Crystal, Method, Remark, Segregation energy from the energetically most favorable site in bulk molybdenum (negative if exothermic) [eV]
Zn diffusion along the Σ5(210)[001] symmetric tilt GB in bcc Mo, DFT (PBEsol), the same calculation in r2SCAN missed its lab check, -0.56